When Ag2Cs3LiTe3 [Pmmn, No. 59] is calculated with r²SCAN+rVV10, the magnetization M is 0.00 μB per atom.
We ran r²SCAN+D4 on Te4Zr3 [P-3m1, No. 164] and found that its formation energy from the elements is -0.99 eV/atom.
When CFN2Sc [C2/c, No. 15] is calculated with hybrid DFT (HSE06), the calculated minimum direct energy gap is 4.93 eV, the calculated density is 2.47 g/cm^3 and the energy relative to competing phases is 16 meV per atom.
We ran DFT-PBEsol on Ba3BiO [Pm-3m, No. 221] and found that its lowest principal resistivity ρ_min at 300 K (phonon scattering only) is 38.11 μΩ cm, its resistivity anisotropy ρ_max/ρ_min is 1.00 and its resistivity of a square wire of width 8 nm at 300 K is 57.9 μΩ cm.
We ran r²SCAN, for the best-conducting or the mean polarisation on Hf2MoB6 [R-3m] (remark: above a zero of ε1 at 1.85 eV that is too damped to count) and found that its lowest plasmon energy (best-conducting or mean polarization) is 22.80 eV.
We ran r²SCAN+rVV10 on B2BaP4 [C2, No. 5] and found that its magnetization M is 0.00 μB per atom.
When Ag3S8 [R-3, No. 148] is calculated with a learned potential, on a structure that the potential relaxed and DFT didn't, the mean atomic volume of the structure optimised with a machine-learned potential and not with DFT is 19.71 Å³/atom, the formation energy from a machine-learning potential on its own relaxed structure without DFT relaxation is 0.115 eV/atom and the machine-learned force field energy above the hull of competing phases (MLFF-optimised geometry, not optimised by DFT) is 145 meV per atom.
When BaHNiP [P4/mmm, No. 123] is calculated with DFT (r2SCAN), the calculated density is 5.08 g/cm^3, the energy relative to competing phases is 45 meV per atom, the cohesion energy is 3.86 eV/atom and the density of states at the Fermi energy is 0.47 per eV per atom.
We ran DFT-PBEsol on BaBeP [P-6m2] and found that its calculated density is 4.75 g/cm^3 and its density of states at the Fermi energy is 0.69 per eV per atom.
We ran DFT (r2SCAN) on Heusler LuNi2Sn [Fm-3m] and found that its solar absorptivity of a planar surface is 46 %, its plasmonic figure of merit −ε′/ε″ at 633 nm is 0.34, its optical reflectance for 633 nm light is 59 %, its light transmittance τv of a layer of thickness 10 nm under daylight illumination is 35 %, its polarised reflectance contrast ΔR at 633 nm is 0 points and its avg. imaginary dielectric constant from band-to-band transitions (800–2500 nm) is 28.0.
When NaCu3S2 [Fd-3m] is calculated with DFT (r2SCAN), the formation energy from the elements is -0.49 eV/atom.
When BeLi2Se2 [P-4m2, No. 115] is calculated with hybrid DFT (HSE06), the calculated bandgap is 3.08 eV.
We ran DFT (r2SCAN) on IrNb2Pt2Sn3 [Imm2, No. 44] and found that its formation energy from the elements is -0.39 eV/atom.
When Au3Cl6Sc [R-3, No. 148] is calculated with DD-r²SCANH with spin-orbit coupling, the excess of the smallest direct bandgap over the fundamental bandgap at the DD-r2SCANH level is 0.10 eV.
When NaAsS2 [C2/c] is calculated with r²SCAN+rVV10, the magnetization M is 0.00 μB per atom.
When Bi2ClCsF6 [Imm2, No. 44] is calculated with r²SCAN+rVV10, the total (electronic + ionic) dielectric constant is 14.3.
We ran r²SCAN+rVV10 on InK2NaP2 [Ibam, No. 72] and found that its formation energy from the elements is -0.58 eV/atom.
We ran r²SCAN, at 300 K with vibrations on AlReW [P4/nmm, No. 129] and found that its V(300 K) from r2SCAN with phonon contributions is 14.92 Å³/atom.
We ran DFT (r2SCAN) on ZrSi2-type Ge2Lu and found that its formation energy from the elements is -0.59 eV/atom.
When C4CdSr [Fmmm, No. 69] is calculated with DFT (r2SCAN), the solar absorptivity of a planar surface is 45 %, the plasmonic figure of merit −ε′/ε″ at 633 nm is 0.70, the optical reflectance for 633 nm light is 56 %, the polarised reflectance contrast ΔR at 633 nm is 47 points, the middle principal plasma frequency normalised by the highest is 0.99 and the light transmittance τv of a layer of thickness 10 nm under daylight illumination is 54 %.
We ran DFT-PBE on CuScTe2 [P63mc] and found that its effective mass of electrons is 0.76 m_e.
We ran r²SCAN+rVV10 on AsBaRb [P-62m, No. 189] and found that its calculated density is 4.39 g/cm^3, its energy relative to competing phases is 68 meV per atom and its cohesion energy is 2.97 eV/atom.
We ran DFT (r2SCAN) on Zn2(SO4)S [I-42d] and found that its electron effective mass for density of states calculations is 0.38 m_e, its electron effective mass in the lightest direction is 0.34 m_e, its m*e along the heaviest axis is 0.42 m_e, its splitting between the lowest and next conduction bands at the conduction band minimum is 2.32 eV, its hole density-of-states effective mass is 10.31 m_e and its smallest principal effective mass of holes is 3.37 m_e.
We ran r²SCAN+rVV10, averaged at 300 K on LiMnSb [P4/nmm] and found that its direction-averaged hole mass is 0.75 m_e.